First-principles data

CsCl-type cobalt monoaluminide, platinum incorporated on the cobalt sublattice (Pt<sub>Co</sub>), 1 in 16
functional: HSE06
electronic DOS in a window of about ±0.4 eV centered on the Fermi energy: 0.334 states/eV per atom

tetragonal MgVRu<sub>2</sub> [P4/mmm], neutral missing vanadium atom (Va<sub>V</sub>), 32-atom cell
functional: HSEsol
electronic DOS in a window of about ±0.4 eV centered on the Fermi energy: 0.598 states/eV per atom

trigonal CoCuAl<sub>4</sub> [P3m1], neutral missing aluminum atom (v<sub>Al</sub>) (next to 12 Al), 24-atom cell
functional: r2SCAN
electronic DOS in a window of about ±0.4 eV centered on the Fermi energy: 0.419 states/eV per atom
electron spin polarization in an energy window around E<sub>F</sub>: -24.02 %
maximum site-projected spin moment: 1.113 μB

TiNb2 [I4/mmm], Hf substituting for Ti, 1 in 9
functional: HSE06
electronic DOS in a window of about ±0.4 eV centered on the Fermi energy: 1.227 states/eV per atom